Q: What does HSE give for a substitutional Ni impurity at the Sc site in cubic scandium sesquioxide (space group Ia-3, no. 206) (lattice site of multiplicity 8 and Wyckoff letter a, bonded to 6 O, bond lengths averaging 2.12 Å) (remark: a charge may not be stable; this method missed its lab check)?
A: The lowest stable charge is -2 e.

Q: What does DD-RSH-CAM give for P in an interstitial position in zinc-blende cadmium(II) telluride (remark: a lower state may be missing; a further charge may be stable; this method missed its lab check)?
A: The lowest stable charge is -1 e.